compound; symmetry; case; theory; partial charge from Bader analysis [e]; closest C–C separation [Å]; local magnetic moment [μ_B]
C; Fd3̄m; (110) surface, 18.9 Å slab, with a stepped cut in a cell of 2.52 × 7.12 Å, for the C atom 1.05 Å below the outermost atom; DFT-r2SCAN; 0.01; 1.437; 0.10